Calculated properties

At the rev-vdW-DF2 level, the elementary step NHN* + * → N₂* + H* on Cu(111) (remark: this method missed its lab check; the saddle is mainly another motion than the bond's breaking) shows an activation barrier relative to the adsorbed reactant of 0.45 eV.

According to r2SCAN, nitrogen incorporated in place of oxygen in an amorphous In-Zn-O network (In-to-Zn ratio of 1 to 2) (charge +1, as N bonded to an O, with O bonded to Zn at 1.95 Å, Zn at 1.96 Å, and N bonded to Zn at 1.92 Å, Zn at 1.96 Å, Zn at 1.98 Å) (remark: a learned potential made the glass) has an interatomic distance of the O–N bond of 1.550 Å, a highest harmonic vibrational frequency of the defect atoms (host fixed) of 723 cm-1, a Bader charge q_Bader of that O of -0.88 e and a Bader charge q_Bader of that N of -0.87 e.

At the r2SCAN+rVV10 level, Ca and Hf co-doped wurtzite GaN (16.7% and 16.7% of cation sites, respectively) ((0001)-oriented film at 0% biaxial strain, single Ga₃₂Ca₈Hf₈N₄₈ special quasirandom structure, monodomain) (remark: this method missed its lab check) shows a d33,f along the film normal of 6.39 pm/V.

At the r2SCAN+rVV10 level, one Cu atom on free-standing monolayer 1H-MoSe2 with one Mo vacancy (where it lands, in a periodic sheet of 80 atoms) (remark: the spin state depends on the k-mesh) shows an energy of the highest occupied state referenced to the atom-side vacuum level of -5.22 eV and a lowest unoccupied eigenvalue aligned to the electrostatic vacuum potential on the atom's side of -4.96 eV.

At the r2SCAN+rVV10//rev-vdW-DF2 level, Br atom transfer from adsorbed SiBr₂I to the Si-terminated Mo₅Si₃(110) surface, leaving SiBrI* (remark: the same calculation in rev-vdW-DF2 missed its lab check; the saddle has no imaginary mode on a rigid slab) shows an activation barrier relative to the adsorbed reactant of 0.25 eV.

According to harmonic transition-state theory on RPBE//rev-vdW-DF2, the reaction NiCp2* → Ni(cyclo[CCHCHCHCH])(Cp)* + H* on Si-terminated NiSi2(111) has a log10 of the forward rate constant in s⁻¹ at 200 °C of 3.0, a log10 of the forward rate constant in s⁻¹ at 300 °C of 5.0, a log10 of the forward rate constant in s⁻¹ at 400 °C of 6.4, a log10(k_rev/s⁻¹) at 300 °C, per site at unit coverages of -0.9 and a base-10 logarithm of the reactive sticking coefficient at 300 °C of -13.2.

According to ωB97X-D3(BJ), gaseous HfMeCl2⁺ (singlet, cation of: dichloro(methyl)hafnium) has a zero-point vibrational energy of 1.004 eV, a lowest normal-mode frequency (harmonic) of 96 cm-1 and a highest harmonic vibrational frequency of 3115 cm-1.

At the B3LYP-D4/C-PCM level, the Si(SiH₃)₃-H + HO₂⁻ reaction (aqueous Si-H oxidation, cluster model of Si) (explicit solvation by 3 extra waters, 1 molar etchant, oxidation in more than one elementary step) (remark: this method missed its lab check) shows a Gibbs energy change at 25 °C on going from the structure at the foot of the ωB97M-V barrier to the one at its top of 88.0 kJ mol⁻¹.

At the LDA level, ZB GaN containing 4.17% magnesium and 4.17% zirconium (cation basis) (no applied stress, one SQS realization with cell contents Ga₄₄Mg₂Zr₂N₄₈) (remark: not checked against measurements) shows an a-axis length of 4.485 Å.

At the HSE06 level, an O vacancy near the interface of monoclinic ZrO₂ with its (001) face on amorphous SiO₂ (1.5 Å into monoclinic ZrO₂ from interface 1, site bonded to 3 Zr) (remark: one site in one model; this method missed its lab check) shows an E_opt(+1→0) above the valence-band top of monoclinic ZrO₂ of 4.94 eV, a reorganization energy in the final charge state, q = +1 → 0 of 0.93 eV, an E_opt(0→+1) above the valence-band top of monoclinic ZrO₂ of 3.03 eV, a reorganization energy in the final charge state, q = 0 → +1 of 0.98 eV and a configuration coordinate displacement ΔQ for the +1/0 transition of 2.6 amu^½ Å.

According to ωB97M-V/C-PCM//B3LYP-D4, Si(CH₃)₂(NH₂)(NHSiH₃) + H₂O → Si(OH)(CH₃)₂(NH₂) + SiH₃(NH₂) (in water) (solutes in molecular (undissociated) form, 1 M in pure water, implicit solvation only) (remark: checked against only a few measurements) has a reaction Gibbs energy ΔrG at 25 °C of -45.1 kJ mol⁻¹.

According to PBE0-D3(BJ)//ωB97X-D3(BJ), gaseous c-C4F6 (name: hexafluorocyclobutene) (remark: this method's mean absolute error is over its lab check's limit) has an EA_ad of 0.63 eV.

At the harmonic transition-state theory on RPBE//rev-vdW-DF2 level, the reaction COOH* → CO2* + H* on Si-terminated TaSi2(10-12) shows a log10 of the forward rate constant in s⁻¹ at 200 °C of 6.7, a log10 of the forward rate constant in s⁻¹ at 300 °C of 7.8 and a log10 of the forward rate constant in s⁻¹ at 400 °C of 8.6.

According to r2SCAN+rVV10//rev-vdW-DF2, surface decomposition of AlH₂Cl* to AlH₂* + Cl* on the Al termination of θ-CuAl₂(001) (remark: the same calculation in rev-vdW-DF2 missed its lab check) has an activation barrier relative to the adsorbed reactant of 0.47 eV and an ETS relative to the gas-phase reactant of -1.60 eV.

At the r2SCAN+rVV10 level, SOCl2 adsorbed on bare W(110) (coverage 0.88 per nm², reacted: split into S (on W), O (on W) and 2 × Cl (on W), 1 S-O and 2 S-Cl bonds opened) shows a nonlocal dispersion component of E_ads of -0.63 eV.

According to rev-vdW-DF2 + harmonic transition-state theory, migration of atomic oxygen out toward the stepped (211) face of iridium (least strongly bound atom of the O adlayer (9.6 nm⁻², 7 per cell), from its lowest-energy site within 2.15 Å below the surface to its lowest-energy adsorption site, other adatoms remaining on the surface) (remark: not checked against measurements; metastable, as a structure with another adatom moved lies lower; rough, as the saddle is mainly a motion of other atoms; the saddle leads to a state with another adatom moved) has a log₁₀[k(200 °C)/s⁻¹] of 12.6, a log₁₀[k(300 °C)/s⁻¹] of 12.7 and a log₁₀[k(400 °C)/s⁻¹] of 12.8.

According to scalar-relativistic LDA, a two-atom system of uncharged Zr and Lu in free space (head-on impact, CM-frame energies, lowest electronic state obtained) (remark: not checked against measurements) has a classical turning point at 1000 eV of 0.692 Å and a classical turning point at 3000 eV of 0.513 Å.

At the a collision-limit estimate on ωB97M(2)//PBE0-D3(BJ) level, the gas-phase reaction NbF4(NCO) → NbF4 + NCO (remark: not checked against measurements) shows a log₁₀ of the upper-bound high-pressure-limit rate coefficient in s⁻¹ at 200 °C of -22.9, a log₁₀ of the upper-bound high-pressure-limit rate coefficient in s⁻¹ at 300 °C of -15.6 and a log₁₀ of the upper-bound high-pressure-limit rate coefficient in s⁻¹ at 400 °C of -10.4.

According to HSE06, Se-doped wurtzite Zn₀.₆₇Mg₀.₃₃O (8.33% anion substitution) (no applied stress, one SQS realization with cell contents Zn₃₂Mg₁₆O₄₄Se₄) (remark: this method missed its lab check) has a computed electronic band gap (counting any defect levels) of 2.75 eV.

According to ωB97X-D3(BJ), gaseous Nb(NtBu)(OH) (name: (tert-butylimido)(hydroxo)niobium) (remark: a ground state's spin is unsure) has a distance between Nb and N of 1.746 Å, a distance between Nb and O of 1.919 Å and an angle subtended at Nb by N and O of 122 degrees.

According to PBEsol ΔSCF on r2SCAN+rVV10 geometries, a surface Ta atom (bonded to 5 N, and to 2 C of the adsorbate; 0.6 Å below the adsorbate-free surface's top heavy atom) beside intact adsorbed aniline on bare cubic TaN(100), distorted (coverage 0.65 per nm²) (remark: its lab check passed, but had no case like this; the thin slab distorts; the surface is metastable, as it has a lower form; the slab is probably too thin, so it may be 0.4 eV off) has a Ta 4f7/2 BE shift from the substrate signal of -0.25 eV.

At the r2SCAN+rVV10 level, the 8-cation-layer free-standing (111) slab of cubic P4̄3m ZrO₂ (both faces clean, not allowed to lower its symmetry) (remark: not checked against measurements; keeps its phase only while its symmetry is held) shows a layer-averaged bond length for cation layer 1 (layer 1 at the face with the higher vacuum level) of 2.182 Å, a layer-averaged bond length for cation layer 2 (layer 1 at the face with the higher vacuum level) of 2.177 Å, a layer-averaged bond length for cation layer 3 (layer 1 at the face with the higher vacuum level) of 2.179 Å, a layer-averaged bond length for cation layer 4 (layer 1 at the face with the higher vacuum level) of 2.178 Å, a layer-averaged bond length for cation layer 5 (layer 1 at the face with the higher vacuum level) of 2.178 Å and a layer-averaged bond length for cation layer 6 (layer 1 at the face with the higher vacuum level) of 2.180 Å.

According to r2SCAN, a Zn atom (bonded to 4 O; 3.30 Å from the defect) at an O vacancy (charge +2; the missing O was bonded to 3 In; nearest metals In at 1.9 Å, In at 2.1 Å, In at 2.6 Å, Zn at 2.9 Å and Zn at 3.3 Å) in amorphous In-Zn-O with In:Zn = 1:1 (remark: such values missed their lab check; a learned potential made the glass; the sign means little, as η is near 1) has a nuclear quadrupole coupling constant C_Q of ⁶⁷Zn of 15.5 MHz and an EFG asymmetry parameter η of 0.94.

At the r2SCAN+rVV10 level, the added Al atom (originally bonded to 5 F) carrying 2 NH3 on α-AlF₃(011̄2) carrying one AlF₃ adspecies (in-plane supercell area: 1.92 nm2) (remark: a state may be metastable) shows a Bader charge of the Al atom of 2.60 e, a total Bader charge on the ligands of 0.09 e, a Δz(Al), outward positive of 0.51 Å, a shortest Al–surface bond length of 1.82 Å and a number of bonds still linking the Al atom to the surface of 2.

According to ωB97M-V//ωB97X-D3(BJ), the product complex of the gas-phase ligand exchange Ti(N(CH3)2)4 + AlCl3 → Ti(N(CH3)2)3Cl + Al(N(CH3)2)Cl2 (spin-zero state) (remark: not checked against measurements) has a relative enthalpy ΔH at 298 K (isolated reactants taken as zero) of -193.0 kJ mol⁻¹.

According to B2GP-PLYP-D3(BJ)//ωB97X-D3(BJ), the gas-phase dissociative electron attachment e⁻ + AlMe3(C2H4) → AlMe3⁻ + C2H4 (remark: not checked against measurements) has a thermodynamic threshold (T = 0 K) of 0.40 eV.

At the RPBE + transition-state theory with r2SCAN vibrations level, the Zr vacancy on Si/Zr-terminated CrB-type ZrSi(001) (ideal cut) (remark: the same calculation in r2SCAN missed its lab check on pure metals' adatoms; a lower path may exist; uses lower magnetic states in which it wasn't relaxed; this ideal face wouldn't be stable in equilibrium) shows a log10 of the surface-defect hopping diffusivity in cm²/s at 300 °C, transverse to [100] of -32.5, a log10 surface mass diffusivity δD [cm³/s], stoichiometric crystal, across [100], 100 °C of -64.8, a log10 surface mass diffusivity δD [cm³/s], stoichiometric crystal, across [100], 300 °C of -45.0 and a log10 surface mass diffusivity δD [cm³/s], stoichiometric crystal, across [100], 400 °C of -39.5.

According to r2SCAN+rVV10, a surface Hf atom (bonded to 5 O, and to O of the adsorbate; 1.5 Å below the adsorbate-free surface's top heavy atom) beside intact adsorbed butanal on hydroxylated monoclinic HfO₂(1̄11) surface (2.3 terminal OH/nm², 2.3 bridging OH/nm²) (θ = 0.76 nm⁻²) (remark: a bond of the surface opens) has a shortest Hf-O bond distance of 2.07 Å, a distance from Hf to its farthest bonded O neighbor of 2.15 Å and a Hf–O(ads) bond length of 2.02 Å.

According to RPBE//rev-vdW-DF2, Ti(NH₂)(HF)F₃* dissociation into Ti(NH₂)F₃* and HF* on the N/Ti-terminated TiN(100) surface (remark: freeing the products takes more than this barrier; a reactant or product has no intact minimum) has an activation barrier relative to the adsorbed reactant of 0.04 eV.

At the ωB97M-V//r2SCAN+rVV10 level, the reaction Si2H6 → SiH2(SiH3)* + H* (opening one of the surface's Si-Si bonds) on Si(100)-(2×1), with one Cl on each dimer atom (1.18 nm² cell) (remark: not checked against measurements) shows a ΔE_rxn (separated reactants → adsorbed products) of 0.49 eV.

At the scalar-relativistic r2SCAN level, a two-atom system of uncharged He and Br in free space (μ < 0 if Br is δ−, lowest-energy electronic solution found) shows an electric dipole moment μ(r = 1.3 Å) of -1.79 D, an electric dipole moment μ(r = 1.4 Å) of -1.51 D, an electric dipole moment μ(r = 1.5 Å) of -1.28 D, an electric dipole moment μ(r = 1.6 Å) of -1.09 D, an electric dipole moment μ(r = 1.8 Å) of -0.77 D and an electric dipole moment μ(r = 2 Å) of -0.52 D.

At the rev-vdW-DF2 level, the reaction Ir(cyclo[CH2CH2CHCHCH2CHCHCH])(EtCp)* → Ir(EtCp)* + cyclo[CH2CH2CHCHCH2CHCHCH]* on Al/Ir-terminated IrAl(110) shows a stretched Ir-C bond length in the TS geometry (bond breaking) of 2.55 Å, a rigid-slab imaginary frequency at the first-order saddle point, given as a positive number of 45 cm-1, a net atomic Bader charges summed over the adsorbate in the transition state of -0.82 e and a zero-point energy contribution to the forward activation barrier of 0.05 eV.